First-principles data

When TbCo6Ge6 in P6/mmm, No. 191 is calculated with r²SCAN, the Tb 5d orbital occupancy per atom is 2.6, the centre of gravity of the occupied Tb 5d states with respect to the Fermi energy is -3.94 eV, the Co 3d orbital occupancy per atom is 8.0, the centre of gravity of the occupied Co 3d states with respect to the Fermi energy is -1.94 eV, the Ge 4s orbital occupancy per atom is 1.4 and the centre of gravity of the occupied Ge 4s states with respect to the Fermi energy is -9.30 eV. We ran r²SCAN on Mg3RuRh2Ga3 in P-62m, No. 189 and found that its magnitude of e²qQ/h at the Ru site is 59.5 MHz, its highest Ru NQR frequency is 17.9 MHz, its EFG tensor eigenvalue V_zz for Rh is -1.85 ×10²¹ V/m², its EFG asymmetry parameter η at the Rh site is 0.00, its EFG tensor eigenvalue V_zz for Ga is -7.70 ×10²¹ V/m² and its EFG asymmetry parameter η at the Ga site is 0.73.